{"compound": "niobium chromium carbide NbCrC", "space_group": "P4/nmm", "method": "SevenNet-l3i5 (machine-learned potential)", "lowest ω_opt(Γ) (< 0 if imaginary) [cm^-1]": -131.3}
{"compound": "tungsten molybdenum oxide WMoO6", "space_group": "Pmn2_1", "method": "r²SCAN+rVV10", "lowest ω_opt(Γ) (< 0 if imaginary) [cm^-1]": 41.41}
{"compound": "Pb3S2Se", "space_group": "Imm2", "method": "PET-OMAD-S (machine-learned potential)", "remark": "doubtful", "lowest ω_opt(Γ) (< 0 if imaginary) [cm^-1]": 24.70}
{"compound": "MoWS2Se2", "space_group": "Pm", "method": "MACE-MPA-0+D3(BJ) (machine-learned potential)", "lowest ω_opt(Γ) (< 0 if imaginary) [cm^-1]": 93.01}
{"compound": "intermetallic NiCu4Al5", "space_group": "Cm", "method": "MACE-MPA-0 (machine-learned potential)", "lowest ω_opt(Γ) (< 0 if imaginary) [cm^-1]": 105.2}
{"compound": "InGa2As2Sb", "space_group": "P3m1", "method": "GGA-PBE", "lowest ω_opt(Γ) (< 0 if imaginary) [cm^-1]": 34.16}
{"compound": "WMoC", "space_group": "P21212", "method": "PET-MAD-S 1.6 (machine-learned potential)", "lowest ω_opt(Γ) (< 0 if imaginary) [cm^-1]": 101.8}
{"compound": "ZrHfSeS5", "space_group": "Pm", "method": "SevenNet-l3i5+D3(BJ) (machine-learned potential)", "lowest ω_opt(Γ) (< 0 if imaginary) [cm^-1]": 56.96}